| crystal | space group | functional | bandwidth of hyperbolic dispersion [eV] | mean interband ε″ (800–2500 nm) |
|---|---|---|---|---|
| LaSc<sub>2</sub>MgAu<sub>4</sub> | #166 | r2SCAN | 0.00 | 54 |
| Nb2Ru | P-3m1 | r2SCAN | 0.00 | 51 |
| La3CTe2 | C2/c | r2SCAN+rVV10 | 0.01 | 2.7 |
| Mg<sub>14</sub>HfZn | #187 | r2SCAN | 0.00 | 81 |